Simulation summary

[r²SCAN+rVV10] HF-covered hexagonal La₂O₃(0001) (0.8 HF per nm², starting from the bare surface), 1.20 nm² slab cell (remark: a rebuilt layer, which a real surface needn't reach): number of broken back bonds per cell = 3
[HSE06 on r²SCAN geometries] a-GaZnO (Ga:Zn = 2:1), Ga atom (bonded to 4 O; to 5 O without the defect; 2.15 Å from the defect) at interstitial H (charge -1; as a hydroxyl; nearest metals Ga at 2.2 Å, Ga at 2.2 Å, Zn at 2.4 Å, Ga at 2.9 Å and Ga at 3.1 Å) (remark: such values missed their lab check; a learned potential made the glass; metals trap two of the electrons): ⁷¹Ga QCC (C_Q) = -10.4 MHz
[r²SCAN ΔSCF on r²SCAN+rVV10 geometries] Mo(110)-(2×1) with 0.5 ML of O in threefold hollow sites, surface Mo atom (bonded to 2 O and 10 Mo, and to Cl of the adsorbate; 1.1 Å below the adsorbate-free surface's top heavy atom; one of 2 alike) beside intact adsorbed WCl5, at a coverage of 0.89/nm² (remark: its lab check passed, but had no case like this; partly dissociated, with a bond stretched by over 18%; at best metastable, as a reacted form is lower; may include a change of magnetic state): Mo 3d5/2 BE (vs. EF, one-point calibration to experiment) = 228.28 eV, EB(Mo 3d5/2) − EB(substrate Mo 3d5/2) = 0.38 eV, core-hole screening contribution to the Mo 3d5/2 BE shift relative to the substrate signal = -0.09 eV
[TASK] V_O–N complex near the m-HfO₂(001)/a-SiO₂ interface, within non-crystalline SiO₂, 0.6 Å from interface no. 1 (remark: one site in one model; shallow levels aren't counted; the defect moves or rebonds away from this site; includes a wider rearrangement of the stack; a more oxidized form may be more stable; its depth differs with its charge): favoured charge state with the Fermi level at the valence band edge of monoclinic HfO₂ = 3 e, equilibrium charge state q for EF at the monoclinic HfO₂ CBM = -1 e
[HSE06 on r²SCAN geometries] amorphous In-Ga-Zn oxide (In:Ga:Zn = 1:1:2), H atom (neighbours Zn at 1.64 Å (which has 3 O), Zn at 1.78 Å (4 O); nearest O at 2.44 and 2.52 Å) at an O vacancy with one H 2.1 Å away (charge -1; as H on metal; the missing O was bonded to 2 Ga and 1 Zn; the metals nearest to the vacant site are Ga at 1.4 Å, Ga at 1.4 Å, Zn at 2.1 Å, In at 3.1 Å and Zn at 3.1 Å) (remark: such values missed their lab check, which had only other elements; a learned potential made the glass; metals trap two of the electrons, and in HSE06 such forms are almost never as stable as charge +1; the sign means little, as η is near 1): ²H quadrupole coupling C_Q (eQV_zz/h) = 0.041 MHz, asymmetry parameter of the nuclear quadrupole interaction = 0.91
[PBEsol on HSE06 geometries] zinc-blende Si₀.₅Ge₀.₅, vanadium interstitial, an ordered alloy, charge +2, spin 3/2, about Td symmetry, nucleus: V with 4 Si at 2.51 Å and 6 Ge at 2.81 to 2.82 Å, part of the defect and with the most spin (remark: transition-metal guests' couplings missed their lab check; the orbital term is left out, and may be large): Fermi contact contribution to the ⁵¹V hyperfine coupling = -49.6 MHz, dipolar ⁵¹V hyperfine coupling T (A∥ = a_iso + 2T) = 0.00 MHz
[DFT-HSE06] ordered Hf₀.₅Zr₀.₅O₂ [No. 7], H–La complex (Hᵢ–La_Zr), polar orthorhombic phase, Hf and Zr in alternate (001) planes, charge -1, spin 1/2, about C1 symmetry, nucleus: La with 8 O at 2.21 to 2.93 Å and 1 H at 2.94 Å, part of the defect, 4.03 Å from the atom with the most spin (remark: hardly checked against measurements for such a metal; this charge is never the stable one; the isotropic part lacks core polarization): ¹³⁹La isotropic hyperfine coupling constant = -1.63 MHz, axial component T of the ¹³⁹La A-tensor (A∥ = a_iso + 2T) = 0.16 MHz
[LDA on r²SCAN+rVV10 geometries] wurtzite Zn₀.₆₇Mg₀.₃₃O(0001) capacitor with Ti(0001) electrodes under short-circuit boundary conditions, hcp titanium contacts strained to fit a film 8 cation layers thick, ordered alloy with the less common cation in zigzag chains, single polarization domain (remark: not checked against measurements; an electrode reconstructed; an interface reacted; a band edge is near the Fermi level in r2SCAN+rVV10, so carriers may spill into the film): out-of-plane electric field in the film (negative when opposite to the polarization) = 1.2 MV/cm
[DFT-r2SCAN] wurtzite AlN [P63mc], Pt on Al's site, net spin 2 μB at charge -1 and 1 μB at charge -2 (remark: such values missed their lab check): PL band width W(0 K) for electron capture by the -1 state = 0.39 eV, luminescence band width at 0 K for capture of a hole by the defect with charge -2 = 0.42 eV
[DFT-r2SCAN] layered hexagonal (held flat) AlN with Mg on 8.33% of the cation sites and Sn on 8.33% of the cation sites, stress-free, one quasi-random Al40Mg4Sn4N48 cell (remark: the same calculation in HSE06 missed its lab check): computed E_gap (counting any defect levels) = 2.59 eV
[ωB97M-V//r²SCAN+rVV10] a-AlOF, ligand transfer F* + Ga(CH3)3 → CH3* + GaF(CH3)2, which hands CH3 to a top Al atom (originally bonded to 4 F and 2 O), 1.39 nm² slab cell (remark: r2SCAN+rVV10 missed its lab check on barriers; a higher saddle may lie on the way; a lower path may exist; one site of one small amorphous model; the barrier may be largely the molecule's release from another site; the starting site has a lower form): activation energy Ea, referenced to the adsorbed state = 0.89 eV, TS energy relative to separated reactants = -0.03 eV, reverse activation energy from the adsorbed products = 0.18 eV
[DFT-r2SCAN] GaAs [F-43m], Si on As's site at the Ga core of the perfect 60° dislocation, Burgers vector 1/2⟨110⟩, line along ⟨110⟩, glide plane (111), core structure: glide set, with a 5/7 ring and a single period, one defect per 16.0 Å of line: nearest-neighbor distance of Si at the dislocation core, charge state -1 = 2.39 angstrom, Loewdin partial charge of the silicon atom at the dislocation core, for overall defect charge -1 = -0.05 e, distance from the dislocation core center to the most stable site, q = -1 = 3.4 angstrom, excess Voronoi volume of its most stable site in the clean dislocation core, for charge state -1 = 15.2 %
[DFT-HSE06] Ge(001) with an overlayer of GeO₂ (model 2), O atom (bonded to 2 Ge at 1.73 to 1.88 Å with an angle of 138°; 0.0 Å from the defect's centre; 4.4 Å into the amorphous GeO2 from the interface) at an O dangling bond (backed by one Ge) (charge -1; 4.4 Å into the amorphous GeO2 from the interface) in a stack (remark: one small model of the interface): oxygen partial atomic charge (IAO scheme, ground state) = -0.86 e
[DFT (LDA)] CuInP2S6-type monolayer of AgBiP2Se6 in its polar form, dipole pointing up, out-of-plane field D/ε0, positive pointing up, clamped ions (remark: not checked against measurements): out-of-plane electronic sheet polarizability divided by ε_0 (slope of the potential step as a function of field) = 5.59 angstrom
[PW6B95-D3(BJ)//ωB97X-D3(BJ)] the gas-phase ligand exchange MoCl4 + Al(C2H5)3 → Mo(C2H5)Cl3 + Al(C2H5)2Cl (remark: not checked against measurements): ΔH_rxn at 298 K = -77.6 kJ/mol
[r²SCAN+rVV10] polar Pca2₁ HfO₂ with cation-site fractions of 3.12% Ba and 3.12% W, fully relaxed, single Hf₃₀BaWO₆₄ SQS: effective coordination number of O = 3.3, mean interatomic distance from O to its bonded neighbors = 2.122 angstrom
[DFT-r2SCAN] interstitial Re in amorphous TiB₂, largest interstitial voids as initial sites, relaxed, arithmetic mean over sites (remark: a learned potential made the glass): Bader charge of Re at its equilibrium site = 0.05 e, atoms-in-molecules (AIM) volume of Re at its stable site = 15.5 Å^3, magnetic moment of Re at rest = 0 μB, dNN of Re at its relaxed site = 2.12 angstrom
[DFT-r2SCAN] a-InZnO (In:Zn = 1:2), O atom (bonded to 1 In and 3 Zn; 3.07 Å from the defect) at an O vacancy with one H 2.9 Å away (charge -1; as H on metal; the missing O was bonded to 4 Zn; the metals nearest to the vacant site are Zn at 1.5 Å, Zn at 1.6 Å, Zn at 1.8 Å, Zn at 2.3 Å and Zn at 3.2 Å) (remark: not checked against measurements; a learned potential made the glass; it may ionize in a larger cell; metals trap two of the electrons, and in HSE06 such forms are almost never as stable as charge +1; without the cell's charged background, about 0.2 eV higher per unit of positive charge; with the core hole its sign may differ): O 1s BE shift (initial state only) vs. mean O BE of the defect-free film = 0.24 eV, initial-state contribution to the O 1s binding energy shift, referenced to the same atom with no defect present = -0.05 eV
[RPBE on r²SCAN geometries] TiN [No. 225], Sc diffusion via vacancies, substitutional on the Ti site, paired with a Ti vacancy, chemical potentials limited by the elemental phases or spontaneous vacancy formation, competing compounds neglected (remark: the same calculation in r2SCAN missed its lab check; diffusion in real samples may be far faster): diffusion activation energy at the equilibrium vacancy concentration under Ti-rich conditions = 5.34 eV, diffusion activation energy at the equilibrium vacancy concentration under N-rich conditions = 3.57 eV
[LAK + Landauer transport] substitutional Mo (on Si) at the (113) twin interface in Strukturbericht C54 TiSi₂, 2.79 solute atoms per nm², axes named a < b < c (remark: the same calculation in r2SCAN missed its lab check on pure metals' clean boundaries; may not be converged): ΔγGB (specific resistance change from the clean GB) = 0.1 fΩ m², RA = 1.76 fΩ m², mean electron reflectance = 51.5 %, G/A (Landauer) = 0.2929 ×10¹⁵ S/m²
[DFT-r2SCAN] amorphous In-Ga-Zn oxide (In:Ga:Zn = 1:3:6), O atom (bonded to 1 In and 3 Zn; 2.11 Å from the defect) at an O vacancy (charge +2; the missing O was bonded to 1 In and 3 Zn; nearest metals Zn at 2.2 Å, Zn at 2.2 Å, Zn at 2.3 Å, In at 2.4 Å and Zn at 3.0 Å) (remark: not checked against measurements; a learned potential made the glass; includes a lasting rearrangement of the glass; without the cell's charged background, about 0.2 eV higher per unit of positive charge; with the core hole its sign may differ): O 1s BE shift (initial state only) vs. mean O BE of the defect-free film = 0.21 eV, initial-state contribution to the O 1s binding energy shift, referenced to the same atom with no defect present = 0.21 eV
[PBEsol ΔSCF on r²SCAN+rVV10 geometries] bare W(110), Si atom (in SiH2; bonded to 2 H, and to 3 W of the surface) of reacted SiH3Cl (split into SiH3 (on W) and Cl (on W)), coverage 0.88 per nm² (remark: its lab check passed, but had no case like this; other products may be lower): Si 2p3/2 BE (vs. EF, one-point calibration to experiment) = 99.87 eV
[DD-PBE0] interstitial H in amorphous Sn-Zn oxide (Sn:Zn = 1:2), Fermi level at the conduction band minimum, against ½H2 (remark: a learned potential made the glass; not checked against measurements; some of its traps are shallow in r2SCAN, and may ionise in a larger cell): site-to-site standard deviation of the formation energy in charge state -1 = 0.45 eV, standard deviation of the formation energy over sites in charge state -1 (only hydride configurations counted for charge -1) = 0.40 eV
[LAK on r²SCAN geometries] a-InGaO (In:Ga = 1:1), O atom (bonded to 4 In; to 2 In and 1 Ga without the defect; 3.09 Å from the defect) at an O vacancy holding one H (charge -1; as H on metal; the missing O was bonded to 1 In and 2 Ga; nearest metals Ga at 2.0 Å, Ga at 2.2 Å, In at 2.3 Å, In at 2.8 Å and In at 3.5 Å) (remark: such values missed their lab check; a learned potential made the glass; metals trap two of the electrons, and in HSE06 such forms are almost never as stable as charge +1; includes a lasting rearrangement of the glass): C_Q(¹⁷O) = -2.69 MHz
[TASK on r²SCAN+rVV10 geometries] short-circuited W(110)/HfO₂(001)/W(110) capacitor with a polar Pca2_1 film, 8 cation planes thick, bcc W strained to fit the film, abrupt single-domain model, polarization counted from cubic fluorite, with 1 O removed for each outermost cation at its top interface, polarized away from the top interface (remark: not checked against measurements): shift in the top-electrode electron injection barrier, referenced to the stoichiometric interface = -0.18 eV
[DFT-r2SCAN] amorphous multicomponent oxide with In, Ga and Zn cations in a mole ratio of 2:3:1, Ga atom (bonded to 4 O; 3.34 Å from the defect) at interstitial H (charge +1; as a hydroxyl; nearest metals Ga at 2.3 Å, Ga at 2.5 Å, Ga at 2.5 Å, Ga at 2.9 Å and Zn at 3.0 Å) (remark: such values missed their lab check; a learned potential made the glass; includes a lasting rearrangement of the glass): ⁷¹Ga QCC (C_Q) = 12.4 MHz, asymmetry parameter of the nuclear quadrupole interaction = 0.83
[RPBE on r²SCAN geometries] IrO₂ [No. 136], Pd substitutional on Ir, chemical potentials bounded by the elemental phases or spontaneous vacancy formation, competing compounds not considered (remark: not checked against measurements): solution energy of Pd under Ir-rich conditions, relative to bulk Pd = 1.30 eV, solution energy of Pd under O-rich conditions, relative to bulk Pd = -0.53 eV
[RPBE ΔSCF on r²SCAN+rVV10 geometries] clean Cu(111) surface, Br atom (in BrH2Si; bonded to Si, and to Cu of the surface) of reacted SiH2Br2 (split into BrH2Si (on Cu) and Br (on Cu)), at a coverage of 1.14/nm² (remark: not checked against measurements; other products may be lower): Br 3d5/2 binding energy shift relative to Br bonded to Si in gas-phase SiH₂Br₂ (work function of the adsorbate-free surface added) = -2.64 eV
[HSE06 on r²SCAN geometries] amorphous multicomponent oxide with In, Ga and Zn cations in a mole ratio of 3:2:1, In atom (bonded to 4 O; 3.92 Å from the defect) at an O vacancy (charge +2; the missing O was bonded to 1 In, 2 Ga and 1 Zn; nearest metals Zn at 2.4 Å, Ga at 2.5 Å, In at 2.8 Å, Ga at 2.9 Å and Ga at 3.5 Å) (remark: such values missed their lab check, which had only other elements; a learned potential made the glass; the sign means little, as η is near 1): C_Q (e²qQ/h) of ¹¹⁵In = 290 MHz
[r²SCAN+rVV10] bare Ir(111), Al atom (bonded to H and 2 C) of intact adsorbed AlHMe2, coverage 0.98 per nm² (remark: at best metastable, as a reacted form is lower): interatomic distance between bonded Al and H atoms = 1.58 angstrom, d_min(Al–C) = 1.94 angstrom, largest bond length d(Al–C) = 1.98 angstrom, vertical position with respect to the top non-H surface atom prior to adsorption = 4.2 angstrom
[PBEsol on rescaled r²SCAN geometries] ZrN [Fm-3m], free-standing 1.07 nm diameter [110] nanowire, 24 atoms per repeat, as Zr12N12 (remark: this method missed its lab check on elements' work functions): Φ = 3.67 eV
[r²SCAN-D4//ωB97X-D3(BJ)] reactant complex of the gas-phase reaction Hf(CH3O)3Cp + SiH(OSiH3)3 → HfH(CH3O)3 + Si(OSiH3)3(cyclo[CHCHCHCHCH]), singlet; second reactant: a molecular model of a hydride; surface modeled: silica (remark: not checked against measurements): ΔH_298 with respect to the isolated reactants = -47.4 kJ/mol